Simulation summary

rev-vdW-DF2 run on conversion of surface-bound RuF₅ and AlH₃ into surface-bound AlH₃F and RuF₄ on Ru(0001) (remark: this method puts whole depositions too far uphill) finished: ΔE_rxn (species adsorbed separately) = -2.23 eV
rev-vdW-DF2 run on elementary step NbF₅* + * → NbF₄* + F* on NbSi₂(101̄2) with Si termination (remark: this method puts whole depositions too far uphill) finished: ΔE_rxn (species adsorbed separately) = -0.71 eV
r²SCAN+rVV10//rev-vdW-DF2 run on elementary step CH₃N(CH₂)CH₃* + * → CH₃N(CH₂)CH₂* + H* on RuAl(100) with Al termination (remark: not checked against measurements) finished: ΔE_rxn (species adsorbed separately) = 0.37 eV
rev-vdW-DF2 run on reaction Mo(EtCp)2* + O* → Mo(cyclo[C(CH2CH2)CHCHCHCH])(EtCp)* + OH* on Mo(110) (remark: this method puts whole depositions too far uphill) finished: ΔE_rxn (species adsorbed separately) = 0.68 eV